DFT results

When SnMgO2 in P4/nmm, tetragonal is calculated with DFT (PBE), the total-energy difference E − E(ordered Imma) is -22.50 meV atom⁻¹.